At the r²SCAN level, PbPtS in No. 198 shows a cell volume per atom of 20.5 Å³/atom.
According to r²SCAN+rVV10, PbS2Sn in No. 11 has a cell volume per atom of 25.3 Å³/atom.